Calculated properties

Within r2SCAN, Mn2Na4P2O (#107) is found to have a crystallographic density D_x of 2.94 g/cm³, a formation energy ΔE_cp relative to the most competing phases of 128 meV atom⁻¹ and an energy of cohesion of 3.08 eV per atom.